Computed values

r2SCAN+rVV10//rev-vdW-DF2 predicts that the reaction CH3CH2I* → CH3CHI* + H* on Rh(111) precovered with 9.9 F per nm² (1.01 nm² cell) (remark: the same calculation in rev-vdW-DF2 missed its lab check on clean surfaces' barriers; the slab's lower magnetic state isn't used; the clean surface's value is doubtful) has an energy of the transition state less that on the clean surface, both relative to the gas of 0.22 eV.
DFT-r2SCAN predicts that atomic Ge incorporated interstitially in a-C:H ([H] = 36 at.%) (charge 0, mean over cells' lowest sites) (remark: not checked against measurements; the glass is a bond-switching model; the glass settled further in some cells) has a solution energy (against bulk Ge) of 1.95 eV and a solution energy (against a free Ge atom) of -1.92 eV.
HSE06 on r2SCAN geometries gives an O atom (bonded to 1 In, 1 Ga and 2 Zn; 3.87 Å from the defect) at interstitial H (charge -1; as a hydroxyl; nearest metals Ga at 2.5 Å, Zn at 2.7 Å, Ga at 2.8 Å, Zn at 2.9 Å and In at 2.9 Å) in amorphous mixed oxide of indium, gallium and zinc in the atomic proportions 1:3:6 (remark: such values missed their lab check; a learned potential made the glass; metals trap two of the electrons, and in HSE06 such forms are almost never as stable as charge +1; includes a lasting rearrangement of the glass) a quadrupole coupling C_Q of ¹⁷O of -2.48 MHz.
binary-encounter-Bethe (BEB) theory on G0W0 levels//ωB97X-D3(BJ) predicts that gaseous (SiH2O)3 (name: cyclotrisiloxane) (remark: not checked against measurements) has a total electron-impact ionization cross section at 100 eV of 14.4 Å², a total electron-impact ionization cross section at 200 eV of 11.7 Å², a total electron-impact ionization cross section at 500 eV of 6.93 Å² and a total electron-impact ionization cross section at 1000 eV of 4.22 Å².
HSE06 ΔSCF on r2SCAN+rVV10 geometries gives a C atom (bonded to 3 H and C; C-C 1.53 Å) of intact adsorbed Ru(EtCp)2 on non-crystalline HfO₂ carrying 6.7 fluorine atoms per nm² of surface (coverage 0.84 per nm²) (remark: not checked against measurements; one small patch, and a learned potential made the glass; the surface is metastable, as it has a lower form) a core-level C 1s binding-energy shift (relative to C bonded to 3 H and C in gaseous Ru(EtCp)2) of 0.04 eV.
DFT-r2SCAN predicts that an In atom (neighbours O at 2.04, 2.08, 2.15, 2.17 and 2.19 Å; nearest metal Ga at 2.99 Å; 4.38 Å from the defect) at an O vacancy with one H 3.5 Å away (charge 0; as H on metal; the missing O was bonded to 2 In, 1 Ga and 1 Zn; the metals nearest to the vacant site are Zn at 1.9 Å, In at 1.9 Å, Zn at 2.7 Å, In at 2.7 Å and In at 3.5 Å) in amorphous mixed oxide of indium, gallium and zinc in the atomic proportions 4:1:1 (remark: not checked against measurements; a learned potential made the glass; it may ionize in a larger cell; this method's Ga and In couplings were 30 to 70% too small in two measured radicals; the isotropic part lacks core polarization; this form is never the stable one in HSE06) has an isotropic ¹¹⁵In hyperfine coupling of 67.7 MHz, a principal ¹¹⁵In hyperfine value (smallest in size) of 66.4 MHz, a principal ¹¹⁵In hyperfine value (middle in size) of 66.6 MHz and a principal ¹¹⁵In hyperfine value (largest in size) of 70.1 MHz.
DFT-HSE06 gives Ag on Ti's site in tetragonal SrTiO3 (space group I4/mcm) (charge -2, spin 1/2, about Ci symmetry, nucleus: Sr with 12 O at 2.54 to 3.13 Å, 3.41 Å from the atom with the most spin, mean of 4 alike) (remark: some of the distortion may be the host's own; the isotropic part lacks core polarization) an isotropic ⁸⁷Sr hyperfine coupling a of 0.52 MHz and an axial ⁸⁷Sr hyperfine coupling b (A∥ = a + 2b) of -0.03 MHz.
DFT-PBEsol predicts that an α-In2Se3-type monolayer of AlInSe3 (Se-Al-Se-In-Se from the bottom) (the polar form is the one with its fourfold metal below, in the reversed form with its fourfold metal above, on the polar form's lattice) (remark: not checked against measurements) has a valence band maximum relative to the vacuum above of -5.259 eV and a conduction band minimum relative to the vacuum above of -3.886 eV.
DFT-r2SCAN gives an extra Au atom in organosilicate glass (SiCOH), CH₂ bridge fraction 25% (charge +2, Fermi level at mid-gap, mean over cells' lowest sites) (remark: not checked against measurements; the glass is a bond-switching model; charge or spin leaves the guest in some cells) a solution energy (against bulk Au) of 6.79 eV and a solution energy (against a free Au atom) of 3.36 eV.
DFT-PBEsol gives randomly placed Ni atoms on Co sites in CoSi2 (space group Fm-3m) (5.8 per 100 lattice sites, or 17% of the Co sites) a density of 5.08 g/cm³ and a volume change from the perfect crystal with as many sites (uncertain by 0.5 points or more) of 0.3 %.
r2SCAN molecular dynamics gives the recoil ejection of InCl from the surface of rearranged form of amorphous InGaZnO4 with OH, then modified (added HCl: 0.9 per nm²) (kick along the outward normal to the group InCl as a whole, which has 5 In-O bonds to the surface and whose In lies 1.94 Å below the highest atom, 1.16 nm² cell at 0 K, one trajectory after a recoil of 10.08 eV) (remark: may be off, as the trajectory didn't conserve energy well; a learned potential made the glass) a gain in potential energy (at 176.8 fs) of 6.83 eV, a gain in potential energy (at 233.8 fs) of 6.99 eV, a gain in potential energy (at 285.92 fs) of 6.66 eV and a gain in potential energy (at 342.76 fs) of 7.55 eV.
r2SCAN+rVV10//rev-vdW-DF2 predicts that the reaction SiHCl3* → SiHCl2* + Cl* on Co/Si-terminated CoSi(100) precovered with 3.4 CO per nm² (1.17 nm² cell) (remark: the same calculation in rev-vdW-DF2 missed its lab check on clean surfaces' barriers; an adsorbed state may be short-lived; only an estimate, as no saddle converged; the slab's lower magnetic state isn't used) has an activation barrier from the adsorbed reactant of 0.34 eV.